First-principles data

[DFT-PBE] C5Ta4Zr (C2/m, #12), -1.2% biaxial strain in the (001) plane: a = 10.47 angstrom, cell length b = 3.156 angstrom, lattice constant c = 7.862 angstrom, density = 12.82 g/cm^3, avg. NN distance rNN = 2.226 angstrom, shortest center-to-vertex distance in the Zr coordination polyhedron = 2.285 angstrom
[DFT-PBEsol] strontium hafnium sulfide (P4mm, #99): a = 4.909 angstrom, lattice constant c = 4.996 angstrom, density = 4.998 g/cm^3, avg. NN distance rNN = 2.559 angstrom